DFT results

r2SCAN meta-GGA predicts that ScRh4CuIn2 (P4/mmm) has an electrons per atom (filled shells, Sc 3d) of 1.7, a band centre from the Fermi level (filled shells, Sc 3d) of -2.46 eV, an electrons per atom (filled shells, Rh 4d) of 8.5, a band centre from the Fermi level (filled shells, Rh 4d) of -2.13 eV, an electrons per atom (filled shells, Cu 3d) of 9.7 and a band centre from the Fermi level (filled shells, Cu 3d) of -2.16 eV.